crystal	system	theory	remark	result
the gas-phase dissociation acnac⁻ → CH3NCCHC(O)CH3⁻ + CH3	parent molecule: the neutral radical of the 4-methylamino-3-penten-2-onato ligand	ωB97M-V//ωB97X-D3(BJ)	not checked against measurements	fragmentation energy at 0 K 3.63 eV
pristine C54-TiSi₂(001)	inhibitor layer of acetic acid (bound by AcOH → C2H3O2* + H*), 1.57 nm² supercell	RPBE//r2SCAN+rVV10	r2SCAN+rVV10 missed its lab check on layers' densities and losses; the slab has a lower form	saturated surface coverage, with filling stopped when sites run out or the energy gain per further molecule is more than 1.5 eV below that of the first 3.8 molecules per nm²
c-In₂O₃	interstitial O, net magnetization 1 μB (q = -1), 0 μB (q = -2)	HISS	one charge is never the lowest (negative U); the host also self-traps holes; from an extrapolated curve; such barriers missed their lab check, and real ones can be far lower	classical h⁺ capture barrier (CCD curve crossing, q_initial = -2) 0.37 eV
Pca2₁ HfO₂ with 6.25% Er on cation sites, compensated by vacancies on 1.56% of O sites	(001)-oriented film at +2% biaxial strain, single Hf₃₀Er₂O₆₃ special quasirandom structure	r2SCAN meta-GGA	not checked against measurements	mean static dielectric constant at fixed strain 24.4; static relative permittivity εr along the film normal at constant strain 25.3; orientationally averaged ε∞ 4.63; εaa(0) at fixed strain, a being the long axis 20.3; ε22^S (static) 27.5; static k value along the polar c axis at fixed strain 25.3
amorphous WO3 with 4.1 OH per nm² (a model of tungsten's native oxide) versus amorphous Si3N4 with 4.3 NH2 and 4.3 NH per nm²	initial uptake of MoF6 with no inhibitor, P_prec = 10 Pa	transition-state theory on HSE06-D3(BJ)//r2SCAN+rVV10 (no better than guessing on published processes)	r2SCAN+rVV10 missed its lab check on sticking probabilities; first steps on ideal surfaces, not a film's selectivity; one patch of a glass that a learned potential made; the limits are for a further step that takes 1 s or no time; the slab has a lower form; this approach missed its lab check on selectivity; uptake on oxidised W may be too high	lower-bound estimate of the decadic logarithm of the uptake-rate ratio of oxidised W to Si₃N₄ at 250 °C -8.4; lower-bound estimate of the decadic logarithm of the uptake-rate ratio of oxidised W to Si₃N₄ at 400 °C -6.4; lower-bound estimate of the decadic logarithm of the uptake-rate ratio of oxidised W to Si₃N₄ at 550 °C -5.0; upper limit of log10 of the uptake rate on oxidised W over that on Si₃N₄ at 250 °C 0.6; upper limit of log10 of the uptake rate on oxidised W over that on Si₃N₄ at 400 °C 1.3; upper limit of log10 of the uptake rate on oxidised W over that on Si₃N₄ at 550 °C 1.5
Si(001)-(2×1) with no spectator adsorbates around the reaction site	reaction AsHC(CH3)3* → AsH* + H* + CH2C(CH3)2(g) (β-hydride elimination; the group's β H atom goes to a surface Si atom that is two bonds from its site) at the two atoms of one dimer (Si-AsHC(CH3)3 and Si-H), 2.36 nm² surface cell	r2SCAN+rVV10	a bare dimer is flat rather than buckled in some state	E_ZPE(TS) − E_ZPE(initial state) -0.21 eV; change in the reaction energy on including ZPE, with the products fully separated -0.19 eV
atomic Rh adsorbed on Rh(111) precovered with 9.9 AlF per nm²	surface cell area 1.01 nm²	r2SCAN+rVV10//rev-vdW-DF2	the same calculation in rev-vdW-DF2 missed its lab check on clean surfaces; the slab's lower magnetic state isn't used	formation energy with respect to Rh(s) -0.33 eV; ΔΔE_ads vs. clean surface (positive = weaker binding) -1.95 eV
gaseous Ir(acac)(cod)	name: (acetylacetonato)(1,5-cyclooctadiene)iridium	ωB97M-V//ωB97X-D3(BJ)	not checked against measurements	IE_v 6.90 eV; adiabatic ionisation energy 6.73 eV; electron affinity E(optimized neutral) − E(optimized anion) 0.20 eV; anion VDE 0.40 eV
the gas-phase ion-pair formation e⁻ + Mo(NtBu)(OH)2 → Mo(OH)2⁻ + NtBu⁺ (rearranged) + e⁻	-	B2GP-PLYP-D3(BJ)//ωB97X-D3(BJ)	not checked against measurements; a ground state's spin is unsure; spin-contaminated	thermochemical onset at 0 K 10.53 eV
the reaction Cu(P(CH3)3)(acac)* + H* → Cu(P(CH3)3)* + Hacac* on Cu(111)	Hacac: acetylacetone (enol), acac: acetylacetonate	harmonic transition-state theory on RPBE//rev-vdW-DF2	the path may rise further; only an estimate, as no saddle converged	200 °C forward rate constant per site at unit coverages, log10(k/s⁻¹) 4.9; 300 °C forward rate constant per site at unit coverages, log10(k/s⁻¹) 6.5; 400 °C forward rate constant per site at unit coverages, log10(k/s⁻¹) 7.6; log10 of the reverse rate constant in s⁻¹ at 300 °C, per site at unit coverages 3.1
amorphous In-Ga-Zn oxide (In:Ga:Zn = 4:1:1)	O atom (bonded to 4 In; 3.60 Å from the defect) at an O vacancy (charge 0; the missing O was bonded to 3 In and 1 Zn; nearest metals In at 1.9 Å, In at 2.0 Å, In at 2.4 Å, Zn at 2.7 Å and Ga at 3.6 Å)	LAK on r2SCAN geometries	such values missed their lab check; a learned potential made the glass; it may ionize in a larger cell	¹⁷O C_Q 0.78 MHz
a-Si₃N₄ with 4.3 NH₂/nm² and 4.3 NH/nm²	reaction N-H* + Ru(EtCp)(dmpd) → N-Ru(dmpd)* + EtCpH (Ru(EtCp)(dmpd) = (2,4-dimethylpentadienyl)(ethylcyclopentadienyl)ruthenium) at a full inhibitor layer of acetic acid (bound by AcOH + NH2* → C2H3O2* + NH3; 4.3 per nm²), 1.16 nm² supercell	rev-vdW-DF2//r2SCAN+rVV10	not checked against measurements; a spectator ligand has slipped on or left its metal; its edge-sharing tetrahedra may be unusually reactive; one patch of a glass that a learned potential made; the slab has a lower form	apparent barrier (transition state vs. separated reactants) 2.64 eV; reaction barrier from the adsorbed state 3.49 eV; increase in TS energy caused by the inhibitor, relative to the uninhibited surface, each at its best site 1.47 eV; reaction energy from the separated reactants to the adsorbed products 2.63 eV